[r2SCAN+rVV10] free-standing (101)-oriented anatase TiO2 film (I41/amd, 4 cation layers thick), zero adsorbate coverage (remark: not checked against measurements; these methods wrongly put other TiO2 phases below rutile): total energy minus that of the bulk rutile (P42/mnm) phase = 250.4 meV per cation, energy of the bulk counterpart above bulk rutile (P42/mnm) = -4.3 meV per cation